compound  symmetry  case  theory  remark  result
Cs1 In2 O2 Rb1  Cm  -  DSH  -  theoretical widest DOS gap near the Fermi level E_F 1.766 eV; theoretical energy gap between occupied and unoccupied states 1.766 eV
Ca1 O5 V2  P2_1/m  point defect Lu(Ca), 1 of 4 replaced  r2SCAN  doubtful  net spin magnetic moment per cell 0.003 Bohr magnetons; maximum atom-resolved spin moment 0.967 Bohr magnetons
Ag1 F1 O1  C2/m  (010)-oriented surface, 4.8-Å-thick slab  PBEsol  -  VBM depth below vacuum 5.78 eV
S2 Zr1  R-3m  2D form, 2-layer  r2SCAN+D3(BJ)-ATM  -  m_h* (harmonic average over directions) 0.286 m_e
Ag1 Ba1 Cu1 Sb2  P4/nmm  (100)-oriented surface, 4.7-Å-thick slab  r2SCAN+D3(BJ)  -  surface energy γ 0.78 J/m^2
Hf4CoP  P4/mcc  (101) surface, 4.0 Å film  r2SCAN  -  average nearest-neighbour interatomic distance 2.527 Å; film thickness measured between the outermost atomic centers 2.635 Å; shortest interatomic distance 2.333 Å
Au7 Ca1  Fm-3m  point defect V(Au)^0 (next to 10 Au and 2 Ca), 32-atom simulation cell  HSE06  -  density of states N(E) averaged over approximately E_F ± 0.4 eV 0.287 states/eV per atom
Co2 Pt1 W1  I-4m2  (100)-oriented surface, 9.1-Å-thick slab  LDA  -  work function φ 5.22 eV
Cu1 Ga1 Mn4 Se8  I-4m2  point defect V(Se)^0 (next to 1 Ga and 3 Mn), 28-atom simulation cell  r2SCAN  -  mean radial displacement of the defect's first coordination shell (positive outward) 0.013 Å; largest host-atom relaxation distance 0.470 Å
Co2 Hf2 Ir1  P4/mbm  (100)-oriented surface, 9.9-Å-thick slab  HSE06  doubtful: it includes the strain energy of another functional's geometry  surface energy γ 0.69 J/m^2
Ag2 Al1 La8  C2/m  (010)-oriented surface, 7.7-Å-thick slab  BLYP  doubtful: it includes the strain energy of another functional's geometry  surface energy γ 0.71 J/m^2
Ba2MgAl3Ge4  P-4m2  neutral Al vacancy (4-fold site), 30-atom cell, from the pure elements  SCAN  doubtful: it includes the strain energy of another functional's geometry  E_form -0.40 eV